Calculated properties

Calculations on the process RhCl₃(g) + e⁻ → RhCl₂(g) + Cl⁺(g) + 2e⁻ with PBE0-D3(BJ)//ωB97X-D3(BJ) (remark: not checked against measurements; a ground state's spin is unsure) yield a thermochemical threshold energy at 0 K of 14.98 eV. With LAK on r2SCAN geometries, we obtain for a Ga atom (bonded to 4 O; 3.19 Å from the defect) at an O vacancy (charge 0; the missing O was bonded to 1 In and 3 Ga; nearest metals Ga at 1.4 Å, Ga at 1.5 Å, Ga at 2.4 Å, In at 2.4 Å and Ga at 3.2 Å) in amorphous In-Ga-Zn oxide (In:Ga:Zn = 1:3:2) (remark: such values missed their lab check; a learned potential made the glass) a quadrupole coupling C_Q of ⁷¹Ga of 16.0 MHz. Calculations on the TiSi₂(131) surface step CH₃NH(ad) → CH₃N(ad) + H(ad) (Strukturbericht C54, Si/Ti-terminated, cell edges a < b < c) with harmonic transition-state theory on r2SCAN+rVV10//rev-vdW-DF2 (remark: the same calculation in rev-vdW-DF2 missed its lab check on barriers) yield a log10 of the forward rate constant in s⁻¹ (200 °C) of 3.5, a log10 of the forward rate constant in s⁻¹ (300 °C) of 5.2, a log10 of the forward rate constant in s⁻¹ (400 °C) of 6.4 and a log10 of the backward rate constant in s⁻¹ (300 °C, per site at unit coverages) of 0.1. Calculations on the reaction CH3CH(C)NCHCNCCH2* + O* → CH3CH(C)NCHCNCCH* + OH* on Ni(111) with harmonic transition-state theory on r2SCAN+rVV10//rev-vdW-DF2 (remark: the same calculation in rev-vdW-DF2 missed its lab check on barriers; its magnetic state may differ from rev-vdW-DF2's) yield a log10 of the forward rate constant in s⁻¹ (200 °C, per site at unit coverages) of 5.8, a log10 of the forward rate constant in s⁻¹ (300 °C, per site at unit coverages) of 7.1, a log10 of the forward rate constant in s⁻¹ (400 °C, per site at unit coverages) of 8.1 and a log10 of the backward rate constant in s⁻¹ (300 °C, per site at unit coverages) of 6.1. With r2SCAN+rVV10, we obtain for a freestanding (001)-oriented tetragonal HfO₂ (P42/nmc) thin film with a thickness of 6 cation layers (planes indexed in a 3.6 Å × 3.6 Å × 5.2 Å cell, peroxide-type O adatom coverage of 2 per 25 Å² cell on each face) (remark: not checked against measurements; it may have no barrier to the lower form; only metastable) a mean cation Bader charge in cation layer 1 (counted from the face with the higher vacuum level) of 2.60 e, a mean cation Bader charge in cation layer 2 (counted from the face with the higher vacuum level) of 2.66 e, a mean cation Bader charge in cation layer 3 (counted from the face with the higher vacuum level) of 2.67 e, a mean cation Bader charge in cation layer 4 (counted from the face with the higher vacuum level) of 2.67 e, a mean cation Bader charge in cation layer 5 (counted from the face with the higher vacuum level) of 2.67 e and a mean cation Bader charge in cation layer 6 (counted from the face with the higher vacuum level) of 2.64 e. Calculations on the reaction Hf(NMe2)4 → C8H23HfN4* + H* (by C-H scission, on the surface's metal atoms; Hf(NMe2)4 = tetrakis(dimethylamido)hafnium) at a full inhibitor layer of pyridine (bound by pyridine → C5H4N* + ½ H2; 4.5 per nm²), less one molecule per cell, on bare TiN(100) (1.78 nm² cell) with r2SCAN+rVV10 yield a reacting C-H distance at the transition state of 1.79 Å, a reacting H-Ti distance at the transition state of 2.12 Å and a reacting C-Ti distance at the transition state of 2.30 Å. With HSE06 on r2SCAN+rVV10 geometries, we obtain for layered hexagonal (held flat) AlN with Gd on 16.7% of the cation sites (clamped to the wurtzite phase's (0001) plane at +3% biaxial strain, one quasi-random Al40Gd8N48 cell) (remark: not checked against measurements) an energy relative to the wurtzite film of 255.8 meV per formula unit. Calculations on the band of the antisymmetric Ge-H stretch of GeH3 bonded to Si (2 modes per cell) at the reacting site after the step GeH4(g) → GeH3* + H* (at an adatom and the nearest rest atom (bare Si and bare Si)) on clean Si(111)-2×2 with adatoms (1.5 nm² cell) with PBEsol (remark: not checked against measurements; the product may have lower forms) yield an infrared intensity (per cell, field normal to the surface) of 1.1 km/mol. Calculations on the dissociation of adsorbed CH₃CH(CH₂)NC(CH₃)NCH(CH₃)CH₃ into adsorbed CH₃CH(CH)NC(CH₃)NCH(CH₃)CH₃ and H on Co(0001) with harmonic transition-state theory on RPBE//rev-vdW-DF2 yield a log10 of the forward rate constant in s⁻¹ (200 °C) of 7.7, a log10 of the forward rate constant in s⁻¹ (300 °C) of 8.7, a log10 of the forward rate constant in s⁻¹ (400 °C) of 9.5 and a log10 of the backward rate constant in s⁻¹ (300 °C, per site at unit coverages) of 5.9. Calculations on charge-compensated Sr-doped tetragonal HfO₂ (P42/nmc) with Sr on 6.25% of cation sites and vacancies on 3.12% of O sites (in-plane lattice fixed to the polar phase's (111) plane at -2% biaxial strain, most stable orientation of this phase, one Hf₃₀Sr₂O₆₂ special quasirandom structure) with LDA (remark: the same calculation in r2SCAN+rVV10 missed its lab check; the tetragonal cell is distorted, and is tetragonal only on average) yield a mean static permittivity (at fixed strain) of 26.6, a static permittivity normal to the film (at fixed strain, with its fourfold axis at about 55° to the film's normal) of 28.3, a lowest principal static permittivity (at fixed strain) of 23.7, a middle principal static permittivity (at fixed strain) of 27.1 and a highest principal static permittivity (at fixed strain) of 28.8. With r2SCAN+rVV10, we obtain for the reaction Hf(OiPr)4 → Hf(OiPr)3* + OiPr* (Hf(OiPr)4 = tetraisopropoxohafnium) at a full inhibitor layer of butanethiol (bound by BuSH → C4H9* + S* + ½ H2; 2.7 per nm²) on bare tungsten(110) (cell footprint 1.48 nm²) (remark: an unconfirmed saddle; the inhibitors move aside, over an unknown barrier) a reacting Hf-O distance at the transition state of 3.15 Å, a reacting Hf-W distance at the transition state of 4.13 Å and a reacting O-W distance at the transition state of 1.99 Å. Calculations on an O atom (bonded to 1 In, 1 Ga and 1 Zn at 1.84 to 2.10 Å) in amorphous InGaZnO4 (defect-free, quenched sample 6) with r2SCAN with semicore states (remark: such values missed their lab check; a learned potential made the glass; the sign means little, as η is near 1) yield a quadrupole coupling C_Q of ¹⁷O of -5.42 MHz. Calculations on an inhibitor layer of trimethoxy(phenyl)silane (bound by SiPh(OMe)3 → SiC9H13O3* + ½ H2) on bare Cu(111) (1.48 nm² cell) with rev-vdW-DF2//r2SCAN+rVV10 (remark: r2SCAN+rVV10 missed its lab check on layers' densities and losses; this layer may not form) yield a reaction energy per added molecule (from 0 to 0.7 per nm²) of 0.03 eV and a reaction energy per added molecule (from 0.7 to 1.3 per nm²) of 0.06 eV. With r2SCAN+rVV10, we obtain for one Sb atom on free-standing pristine monolayer 1T-PtSe2 (where it lands) (remark: this method missed its lab check) a distance from the sheet's mid-plane of 2.44 Å. With r2SCAN+rVV10, we obtain for Fe on Cd's site in wurtzite CdSe (P63mc) a Bader charge of the Fe atom (defect charge +1) of 1.14 e and a Bader charge of the Fe atom (defect charge 0) of 0.99 e. With harmonic transition-state theory on r2SCAN+rVV10//rev-vdW-DF2, we obtain for the reaction Ru(cymene)(chd)* → Ru(cyclo[C(CH(CH3)2)CHCHC(CH2)CHCH])(chd)* + H* on Ru(0001) precovered with 10.1 H per nm² (1.59 nm² cell, chd: 1,3-cyclohexadiene, cymene: p-cymene) (remark: the same calculation in rev-vdW-DF2 missed its lab check on clean surfaces' barriers; the search may have missed a lower arrangement of the layer; may be too fast, as any rise to the separated fragments isn't counted) a log10 of the forward rate constant in s⁻¹ (200 °C) of 10.0, a log10 of the forward rate constant in s⁻¹ (300 °C) of 10.5 and a log10 of the forward rate constant in s⁻¹ (400 °C) of 10.9. With ωB97M-V//ωB97X-D3(BJ), we obtain for the gas-phase dissociative ionization e⁻ + ZnCpMe → ZnCp + CH3⁺ + 2 e⁻ (remark: not checked against measurements) a thermochemical threshold energy at 0 K of 12.83 eV. Calculations on gaseous RuH4(PF3)3 with ωB97X-D3(BJ) (remark: a species has a lower, rearranged form) yield a dipole moment of 0.34 D. With r2SCAN+rVV10, we obtain for an inhibitor layer of aniline (bound by aniline + F* → C6H6N* + HF) on amorphous SiO2 with 4.1 F per nm² (1.45 nm² cell) (remark: this method missed its lab check on layers' densities and losses; one patch of a glass that a learned potential made; the full layer is unfavourable at 200 °C and 100 Pa; the slab has a lower form; this layer may not form) a saturation coverage (until sites run out or further molecules gain over 0.5 eV less than the first) of 3.4 molecules per nm². Calculations on the reaction MoCp(NO)* → Mo(NO)* + (Cp)* on Mo(111) with harmonic transition-state theory on rev-vdW-DF2 (remark: this method missed its lab check on barriers; a reactant or product has no intact minimum) yield a log10 of the backward rate constant in s⁻¹ (300 °C, per site at unit coverages) of 8.4. Calculations on the gas-phase reaction IrCp(C4H6) → IrCp + butadiene (C4H6: butadiene) with PBE0-D3(BJ) yield a shortest Ir-C distance to the leaving ligand in the reactant of 2.107 Å, a longest Ir-C distance to the leaving ligand in the reactant of 2.118 Å, a total Wiberg-Mayer bond order to the leaving ligand of 2.02, a Bader charge on the leaving ligand in the reactant of -0.33 e and an electronic dissociation energy to unrelaxed fragments of 706 kJ/mol. With HSE06, we obtain for Be-doped m-HfO₂ (P21/c), 6.25 cat% Be, with 3.12% compensating O vacancies (fully relaxed, single Hf₃₀Be₂O₆₂ SQS) (remark: not checked against measurements) a mean optical permittivity of 4.11. Calculations on the etch step F2(g) → F (on a further Ge and a further Ge) + F (on its neighbour Si), with the surface's Ge-Ge parted (the first reaction of F2 near the Ge-Si back bond of (*Si)2GeF2; once the site has reacted with 1 F2) on Si0.5Ge0.5(100)-(2×1), with one F on each dimer atom (at a site where one Ge atom starts bonded to F at 1.72, F at 1.77, Si at 2.39, Si at 2.40 Å, 1.22 nm² cell) with HSE06-D3(BJ)//r2SCAN+rVV10 (remark: r2SCAN+rVV10 missed its lab check on barriers; another bond may react more easily; one random arrangement of the alloy; the saddle may be that of another motion) yield an activation barrier (from the adsorbed state) of 0.07 eV, a transition-state energy (relative to the separated reactants) of 0.03 eV, a reverse barrier of 5.05 eV and an overall barrier (largest rise from any state to a later one) of 0.07 eV. With harmonic transition-state theory on RPBE//rev-vdW-DF2, we obtain for NbBr₄* → NbBr₃* + Br* on the Si-terminated NbSi₂(101̄2) surface a log10 of the forward rate constant in s⁻¹ (200 °C) of 11.3, a log10 of the forward rate constant in s⁻¹ (300 °C) of 11.5 and a log10 of the forward rate constant in s⁻¹ (400 °C) of 11.6.